Calculated properties

Compound & System & Method & Remark & Core-level Zr 3d5/2 binding energy (from the vacuum level of the adsorbate-free surface, calibrated to one measured line) [eV] \\
\hline
hydroxylated monoclinic ZrO$_2$ (-111) facet with 4.5 μ-OH groups per nm² & surface Zr atom (bonded to 8 O; 1.9 Å below the adsorbate-free surface's top heavy atom) beside reacted SiH2Cl2 (split into SiH2 (on O) and 2 × Cl (on Zr)), coverage 0.75 per nm² & PBEsol ΔSCF on r2SCAN+rVV10 geometries & its lab check passed, but had no case like this; its calibration, in a metal, may not carry over; other products may be lower; less sure for a transition metal in a compound & 185.86 \\